crystal & case & functional & remark & result \\
\hline
V_O–2F complex near the interface of a-HfO$_2$ on a-InGa$_3$Zn$_2$O$_8$ & depth in a-HfO$_2$ = 1.0 Å, relative to interface 1 & r2SCAN meta-GGA & one site in one model; a metastable level in HSE06; the glass itself may hold the carrier; the same calculation in HSE06 missed its lab check & E$_t$ − E$_v$ (+2/+1), a-InGa$_3$Zn$_2$O$_8$ 0.61 eV \\
an O vacancy near the interface of amorphous Al2O3 on amorphous InGa3Zn2O8 & 5.0 Å into the amorphous InGa3Zn2O8 from interface 1, at a site bonded to 2 Ga + 2 Zn & TASK & one site in one model; a metastable level in HSE06; includes a wider rearrangement of the stack; the same calculation in HSE06 missed its lab check & E$_t$ − E$_v$ (+1/0), a-InGa$_3$Zn$_2$O$_8$ 1.29 eV \\